Computed values

Calculations on the recoil ejection of SiF2 from the surface of α-quartz SiO2(0001) with 9.7 geminal silanols per nm², then modified (OH replaced by F: 6.3 per nm²) (SiF2 launched as a whole along the outward normal, its Si having 2 bonds to surface O and lying 1.28 Å below the outermost atom, 1.44 nm² surface cell, T = 0 K) with r²SCAN yield a mean length of its Si-O bonds to the surface (before the kick) of 1.60 Å, a mean Si-F bond length within the group (before the kick) of 1.58 Å, a sum of Bader charges over the group's atoms prior to recoil of 1.61 e, a Bader charge on the kicked Si atom before the kick of 3.26 e and a pre-recoil average Bader net charge of the oxygen atoms bonded to it of -1.61 e.